Computed values

Task: estimate the RPA@r2SCAN result for HfV3P2 [I4mm].
Answer: E_f -0.87 eV per atom